Simulation summary

## monoclinic RuRhTe₄ (010) [P2₁/c, #14], 12.8 Å film
vdW-DF3-opt1 results
remark: doubtful: it includes the strain energy of another functional's geometry
surface energy γ: 0.87 J/m2